First-principles data

crystal & space group & theory & average volume per atom [A^3/atom] \\
\hline
Ca2SbN3 & C2/c & r²SCAN & 15.9 \\